Calculated properties

* reaction MoCp(CO)2(NO)* + O* → Mo(cyclo[CCHCHCHCH])(CO)2(NO)* + OH* on Mo(321): rev-vdW-DF2 (remark: this method puts whole depositions too far uphill) ΔE_rxn (species adsorbed separately) 0.23 eV
* amorphous SiO2 with 4.1 OH/nm², reaction [CHO2]* + Ru(EtCp)2 → EtCp* + [CHO2]Ru(EtCp) (Ru(EtCp)2 = bis(ethylcyclopentadienyl)ruthenium) at a full inhibitor layer of HCOOH (bound by HCOOH + OH* → CHO2* + H2O; 4.1 per nm²), less one molecule per cell,, 1.45 nm² surface unit cell: r2SCAN+rVV10 (remark: not checked against measurements; one patch of a glass that a learned potential made; the slab has a lower form) E(adsorbed products) − E(separated reactants) 1.38 eV